| formula | symmetry | case | method | remark | result | expt. |
|---|---|---|---|---|---|---|
| cubic TiSi (titanium monosilicide) | P2_13 | (100) surface plane | r²SCAN | - | surface energy 1.2 J/m2 | - |
| Rh2Ir2Cu | R-3m | - | r²SCAN | - | volume 14 Å³/atom | - |
| hexagonal W2TeSe3 | P6_3/mmc | - | r2SCAN+rVV10 | - | formation energy -0.5 eV/atom | - |
| tetragonal Pb3Y4F18 | P-42_1c | - | r²SCAN | - | density 6.41 g/cm³; energy above competing phases 83 meV/atom; cohesive energy 5.36 eV/atom | - |
| ScTaN | P4/nmm | - | r²SCAN | - | volume 14 Å³/atom | - |
| orthorhombic CoTe3 | Pnnm | - | r²SCAN | - | shear modulus 39 GPa; Young's modulus 96 GPa | - |
| LSO (LSO) | - | - | r2SCAN+rVV10 | - | density 7.53 g/cm³; energy above competing phases -11 meV/atom; cohesive energy 7.20 eV/atom | density 7.4 g/cm³ (298 K, Ce-activated) |
| trigonal TlRuTeO6 | P-31c | - | r²SCAN | - | bulk modulus 57 GPa | - |
| hexagonal Hf2Al3C4 | P6_3/mmc | (0001) surface plane | RPBE | on the Al side of (0001), next to Al and C | barrier to splitting gaseous N2 in RPBE 1.95 eV; transition-state energy for splitting N2 in RPBE 1.95 eV | - |
| monoclinic Hf3GeO2(AsO4)4 | Cm | - | r²SCAN | - | density 5.74 g/cm³; energy above competing phases 31 meV/atom; cohesive energy 5.49 eV/atom | - |
| 2H-vanadium diselenide | - | - | r2SCAN+rVV10 | - | magnetic moment 0.0 μB/atom | - |
| Hg2Cd3Se3S2 | C222 | - | a fit to the RPA's screening (on r2SCAN's bands) | - | inverse range of the screening 1.17 Å⁻¹ | - |